gaseous Si(NSi2H6)⁻, triplet, anion of: (disilylamido)silicon by ωB97X-D3(BJ) → Si(center)–N(ligand) distance 1.864 Å